Simulation summary

According to DFT-r2SCAN, Y4RuCu3 [P4/mmm] has an electronic density of states near the Fermi level (within about 0.2 eV) of 0.631 states/eV per atom.
According to DFT-r2SCAN, YbRu2Si2 [I4/mmm] has a cell volume per atom of 17 A^3/atom.
At the DFT-r2SCAN level, InGa3Al4N8 [R3m] shows a cell volume per atom of 11 A^3/atom.
According to DFT-r2SCAN, BaCu2Te2 [P-3m1] (on the lattice of SrCu2Te2) has a minimum optical phonon frequency ω_min at the Γ point (imaginary modes negative) of 46.01 1/cm.